Computed values

Q: What does r2SCAN give for V_O–H complex near the a-La2O3/a-SiO2 interface (1.8 angstroms inside the La2O3 (amorphous) from interface 1) (remark: one site in one model; the defect moves or rebonds away from this site; a lower structure may be missing; the passivant doesn't stay bonded at the defect; includes a wider rearrangement of the stack; an unsure charge correction; not checked against measurements)?
A: The Eb(H) referenced to H interstitial 5.5 Å inside a-La2O3, bound > 0, EF = EV of a-La2O3 is -0.39 eV and the binding energy of H relative to interstitial H at 5.5 Å into the amorphous La2O3, positive for bound, EF at the a-La2O3 midgap is -0.39 eV.